Calculated properties

RhAl<sub>2</sub>Cu<sub>3</sub>O<sub>6</sub> (C2/m, #12) | GGA-PBEsol | volume per atom 10.4 Å³ per atom